scalar-relativistic r2SCAN gives an isolated pair of neutral He and Li atoms (lowest electronic state found, classical scattering by the repulsive part of the potential, He striking Li at rest, by laboratory energy) (remark: not checked against measurements) a nuclear stopping cross section (at 158 eV) of 33.9 eV Å², a nuclear stopping cross section (at 473 eV) of 30.2 eV Å² and a nuclear stopping cross section (at 1577 eV) of 21.2 eV Å².